Calculated properties

1. CrV₃ (Immm, orthorhombic), (010) facet, 4.1-Å-thick slab: TM work function Φ 4.8 eV
2. AlCu₂Ag (P4mm, tetragonal), neutral missing Cu atom (8-fold site), 32 atoms/cell: PBEsol+D3(BJ) average DOS within approximately ±0.4 eV of the Fermi level 0.284 states/eV per atom
3. TiZrHf₂N₄ (R3̄m, rhombohedral): HSE06 (remark: doubtful: it includes the strain energy of another functional's geometry) heat of formation -1.8 eV atom⁻¹
4. LiAs (P21/c), (001) surface, 9.4 Å film: LDA CBM depth below vacuum 3.3 eV
5. RuRhCo (P3m1), neutral Rh-on-Ru antisite, 27-atom cell, from the pure elements: PBEsol formation energy E_f -0.2 eV
6. CdHg4Zn3Te8 (Cm), Au substituting for Hg (site 1 of 4), 1 in 12: SevenNet-0 (machine-learned potential) substitution energy E_sub 0.0 eV
7. SrSnS2 (P21/m), (100) surface, 4.2 Å film: LDA calculated band gap 1.9 eV
8. FeCoNi3 (Cmcm): MEAM (force field) bulk modulus K 192 GPa